Simulation summary

compound & symmetry & functional & remark & ΔE_f [eV per atom] \\
\hline
Sr2Pb4Te3Se3 & C2/m & vdW-DF3-opt2 & doubtful: it includes the strain energy of another functional's geometry & -0.94 \\